Calculated properties

1. rhombohedral Al<sub>12</sub>NiCo<sub>3</sub>Ta<sub>8</sub> (R-3m), at p = 5 GPa: DFT (r2SCAN) ΔV/V<sub>0</sub> -2.511 %